First-principles data

cubic Y2O3, Hf_Y-V_Y pair, charge -1, spin 1/2, on the Y site with 6 O at a mean 2.28 Å and the Y site with 6 O at a mean 2.28 Å, about C1 symmetry, nucleus: Y with 6 O at 2.11 to 2.40 Å, 2.4 Å from the atom with the most spin by HSE06 hybrid DFT (remark: this charge is never the stable one; the isotropic part lacks core polarization) => A_iso(⁸⁹Y) 5.27 MHz, ⁸⁹Y uniaxial hyperfine constant (A∥ − a_iso)/2 -0.68 MHz